Simulation summary

| Formula | Symmetry | Method | Remark | Top optical phonon [cm-1] |
|---|---|---|---|---|
| Ti2Hg | I4/mmm | HISS | without LO-TO splitting | 290 |